{"formula": "rhombohedral SrCa8Pd6", "sg": "R-3", "xc": "rev-vdW-DF2", "remark": "doubtful: it includes the strain energy of another functional's geometry", "formation energy [eV per atom]": -0.52}
{"formula": "monoclinic Cs2HfCl4Br2", "sg": "C2/m", "case": "(100) slab, 19.1 Å thin film", "xc": "HISS+SOC", "CBM depth below vacuum [eV]": 1.82}
{"formula": "Pt4NiCu5", "sg": "C2/m", "xc": "HSE", "density of states N(E) averaged over approximately EF ± 0.2 eV [states/eV per atom]": 0.324, "electron spin polarization in an energy window around EF [%]": -18.00, "maximum atom-resolved spin moment [μ_B]": 1.406}
{"formula": "MgRuAs", "sg": "Pnma", "case": "neutral As vacancy, 24-atom cell, from the pure elements", "xc": "MACE-MPA-0 (machine-learned potential)", "ΔEf [eV]": 2.38}